Calculated properties

compound	system	theory	remark	oxygen-17 quadrupolar coupling C_Q [MHz]
amorphous InGaZnO4 generated with a cooling rate of 270 K/ps	O atom (bonded to 1 Ga and 2 Zn at 1.87 to 1.92 Å), pristine, quenched model 8	HSE06 on r²SCAN geometries	such values missed their lab check; a learned potential made the glass	3.39